DFT results

1. VRuCoGa in P4mm, (110) facet, 8.4 Å thick film: MVS density of states within about 0.2 eV of the Fermi level 0.565 states/eV per atom, spin polarisation near the Fermi level -6.23 %, largest spin moment on one atom 0.838 μB
2. BaAuSn$_3$ in I4mm, (100) facet, 10.0 Å thick film: optB86b-vdW (remark: doubtful) density of states within about 0.2 eV of the Fermi level 0.309 states/eV per atom
3. Y3ScAg2 in P4/mmm: r2SCAN+SOC density of states within about 0.2 eV of the Fermi level 0.972 states/eV per atom
4. CaIrGaAl in R3m, (11-20) facet, 8.5 Å thick film: BEEF-vdW density of states within about 0.2 eV of the Fermi level 0.731 states/eV per atom